Computed values

Within HSE06, KYRuH6 (space group F-43m) is found to have a calculated smallest direct gap of 3.746 eV, a shear modulus (Hill average) of 32.48 GPa, a Young's modulus (Hill average) of 83.21 GPa, an elastic constant C11 of 123.3 GPa, an elastic constant C12 of 33.18 GPa and an elastic constant C44 of 26.03 GPa.